DFT results

When LiNbO3 (lithium niobium oxide) in R3c, rhombohedral (structure type LiNbO3, tensile axis ∥ [2-1-10], other σij = 0) is calculated with r2SCAN meta-GGA (remark: on a coarse k-mesh that may miss the band edges), the Eg at σ_max(r2SCAN) is 3.85 eV.
When the Sigma 17 (223)[1-10] symmetrical tilt GB in silicon with the diamond structure is calculated with HSE06 hybrid DFT (remark: from thin grains and few k-points, so it can be tenths of an eV off; a lower structure may exist; may depend on the cell's size), the computed band gap is 1.34 eV, the highest occupied level minus bulk valence band maximum is -0.12 eV and the lowest unoccupied level relative to the bulk CBM is 0.08 eV.
When SiC in P63mc, hexagonal (4H, strained along the (10-10) normal, no Poisson relaxation) is calculated with HSE06 on r²SCAN geometries (remark: on a coarse k-mesh that may miss the band edges), the Eg at σ_max(r2SCAN) is 1.93 eV.
When HfO2 in P21/c (baddeleyite structure, axes a < b < c, β = 100°, in compression along [010], other stresses relaxed) is calculated with r2SCAN meta-GGA (remark: past the first instability in r2SCAN; on a coarse k-mesh that may miss the band edges), the Eg at σ_max(r2SCAN) is 4.75 eV.
When CdTe (cadmium telluride) in F-43m, cubic (shear plane (111), shear direction [1-10], remaining stresses zero) is calculated with HSE06 on r²SCAN geometries (remark: on a coarse k-mesh that may miss the band edges), the Eg at σ_max(r2SCAN) is 0.92 eV.
When ordered In-for-Ga substitution (1 per 2 Ga sites) in GaN (gallium nitride) in P63mc, hexagonal (B4 parent lattice, cell formula GaInN2, cell symmetry P3m1, total charge 0, complete (0001) planes of In, [0001] tensile test under uniaxial stress conditions) is calculated with HSE06 on r²SCAN geometries (remark: on a coarse k-mesh that may miss the band edges), the bandgap between the highest occupied and lowest unoccupied states at the maximum of the r2SCAN stress–strain curve (zero if the guest species contributes free carriers) is 0.00 eV.
When Si3N4 in P63/m, hexagonal (β-Si3N4-type phase, compressive loading in the [0001] direction, remaining stresses relaxed to zero) is calculated with HSE06 on r²SCAN geometries (remark: past the first instability in r2SCAN; on a coarse k-mesh that may miss the band edges), the Eg at σ_max(r2SCAN) is 0.00 eV.
We ran r2SCAN meta-GGA on the β-Ga2O3 (311) twin boundary (remark: from thin grains and few k-points, so it can be tenths of an eV off; a lower structure may exist) and found that its computed band gap is 2.73 eV.
We ran HSE06 on r²SCAN geometries on SiO2 in P3121 (α-quartz structure, in tension along [2-1-13], other stresses relaxed) (remark: the indices depend on the axes' setting, which may be turned 180° about c from the usual one; on a coarse k-mesh that may miss the band edges) and found that its Eg at σ_max(r2SCAN) is 4.10 eV.
When a freestanding nanowire (growth direction [111], diameter 0.75 nm) of RhSi (rhodium silicide) in P213, cubic (28 atoms per unit cell, composition Rh14Si14) is calculated with PBEsol + non-self-consistent spin-orbit coupling on rescaled r²SCAN geometries (remark: partly reconstructed from the ideal cut), the computed band gap is 0.09 eV.
When brittle cleavage on a (111) plane containing an interstitial hydrogen layer in Ge in Fd-3m, cubic (hydrogen sheet concentration 7.16/nm², equivalent to 1 in each primitive planar cell, neutral supercell, split at an interlayer distance of 2.46 Å) is calculated with r2SCAN meta-GGA (remark: the electronic state may change as the cut opens; the guests' form in the crystal is probably only metastable; on a k-mesh that may miss the band edges), the computed band gap at a rigid opening of 0.25 Å is 0.00 eV, the computed band gap at a rigid opening of 0.33 Å is 0.00 eV, the computed band gap at a rigid opening of 0.45 Å is 0.00 eV, the computed band gap at a rigid opening of 0.65 Å is 0.00 eV, the computed band gap at a rigid opening of 0.9 Å is 0.00 eV and the computed band gap at a rigid opening of 1.4 Å is 0.00 eV.
We ran dielectric-dependent range-separated hybrid r²SCAN on free-standing monolayer MoSSe (Janus 2H) and found that its computed band gap is 2.59 eV.
When an ordered alloy with Ga on 1 of 8 Al sites in AlN in P63mc (wurtzite structure, neutral Al7GaN8 cell of symmetry P3m1, in tension along [0001], other stresses relaxed) is calculated with r2SCAN meta-GGA (remark: on a k-mesh that may miss the band edges), the computed Eg at a tensile strain of 12.5% (highest filled to lowest empty state, 0 if the impurity supplies carriers) is 3.04 eV, the computed Eg at a tensile strain of 15% (highest filled to lowest empty state, 0 if the impurity supplies carriers) is 2.75 eV, the computed Eg at a tensile strain of 16.2% (highest filled to lowest empty state, 0 if the impurity supplies carriers) is 2.65 eV and the computed Eg at a tensile strain of 17.5% (highest filled to lowest empty state, 0 if the impurity supplies carriers) is 2.58 eV.
When the Σ13 (320)[001] symmetric tilt grain boundary in rock-salt MgO is calculated with DFT (PBEsol) (remark: from thin grains and few k-points, so it can be tenths of an eV off), the computed band gap is 3.52 eV.
We ran r2SCAN meta-GGA on cleavage on the (110) plane of CaF2 in Fm-3m (fluorite-type structure, cut between atomic planes 1.92 Å apart, with Ca and F outermost on both sides) (remark: on a k-mesh that may miss the band edges) and found that its computed band gap at a rigid opening of 1.05 Å is 6.79 eV, its computed band gap at a rigid opening of 1.4 Å is 6.34 eV, its computed band gap at a rigid opening of 1.9 Å is 5.90 eV, its computed band gap at a rigid opening of 2.6 Å is 5.56 eV and its computed band gap at a rigid opening of 3.6 Å is 5.48 eV.
When cleavage through a sheet of interstitial H in the (110) plane of InP in F-43m (4.05 H per nm² or 1 per primitive cell of the plane, neutral cell, cut between atomic planes 2.09 Å apart, with In and P outermost on both sides) is calculated with r2SCAN meta-GGA (remark: on a k-mesh that may miss the band edges), the computed band gap at a rigid opening of 0.25 Å is 0.00 eV, the computed band gap at a rigid opening of 0.45 Å is 0.00 eV, the computed band gap at a rigid opening of 0.55 Å is 0.00 eV, the computed band gap at a rigid opening of 0.65 Å is 0.00 eV, the computed band gap at a rigid opening of 0.9 Å is 0.00 eV and the computed band gap at a rigid opening of 1.4 Å is 0.00 eV.